Computed values

Compound & Theory & Remark & H(products) − H(reactants) at 298 K [kJ/mol] \\
\hline
the gas-phase ligand exchange WF6 + SiH2Cl2 → WHF5 + SiHCl2F & PBE0-D3(BJ)//ωB97X-D3(BJ) & not checked against measurements & 31.5 \\